Calculated properties

| Crystal | Space group | Case | Method | Result |
|---|---|---|---|---|
| InAlN2 | No. 31 | - | DFT-PBE | crystal density 5.391 g/cm3; mean distance to the closest neighbouring atom 1.962 Å; a-axis length 3.323 Å; b lattice parameter 5.899 Å; c-axis length 5.337 Å; average nearest-neighbor distance around Al (CN = 4) 1.941 Å |
| NbSiC2 | R3m | (11-20) surface, 8.0 Å film | DFT-PBEsol | density of states N(E) averaged over approximately E_F ± 0.2 eV 0.288 states/eV per atom |